Calculated properties

Within r2SCAN+rVV10, CdIBr in P6$_3$mc is found to have a net magnetization of 0.00 Bohr magnetons per atom.
Within HSE06+D3, CsGe$_2$Br$_5$ in P2$_1$/m is found to have a net magnetization of 0.00 Bohr magnetons per atom.